Computed values

r2SCAN gives Au₂SnZn (space group Pmmn) a formation energy from the elements of -0.14 eV/atom.
r2SCAN gives MnPSc (space group P6̄2m) an ε′(633 nm) of 4.2 and an imaginary part of the relative permittivity at 633 nm of 19.
r2SCAN predicts that CN₃Zr₄ (space group Pm3̄m) has an ε_2^inter(0.5 eV) of 74, an ε_2^inter(0.75 eV) of 15, an ε_2^inter(1 eV) of 5.2, an ε_2^inter(1.25 eV) of 3.0, an ε_2^inter(1.5 eV) of 2.8 and an ε_2^inter(2 eV) of 1.7.
r2SCAN predicts that MnNiAl12 (space group Amm2) has a closest Mn–Al contact distance of 2.45 Å and a closest Ni–Al contact distance of 2.46 Å.